Simulation summary

Q: What does DD-PBE0 on HSE06 geometries give for Pt on Al's site in α-Al2O3 (R-3c) (charge -1, spin 1, about C3 symmetry, nucleus: Al with 6 O at 1.89 to 1.95 Å, 2.71 Å from the atom with the most spin)?
A: The ²⁷Al quadrupolar coupling constant is 2.30 MHz and the spin density integrated over the atom's Voronoi cell is -0.004 electrons.

Q: What does DD-PBE0 on HSE06 geometries give for vanadium at the Al position in aluminium nitride (charge 0, spin 1, about C3v symmetry, nucleus: Al with 4 N at 1.88 to 1.90 Å, 3.05 Å from the atom with the most spin, mean of 3 alike)?
A: The ²⁷Al quadrupolar coupling constant is 1.69 MHz and the spin density integrated over the atom's Voronoi cell is 0.004 electrons.